Formula; Space group; Method; Energy of mixing from MgZrPdIn and MgZrAuIn in the F-43m structure [meV/atom]
Mg4Zr4PdAu3In4; P-43m; PBEsol; -7.091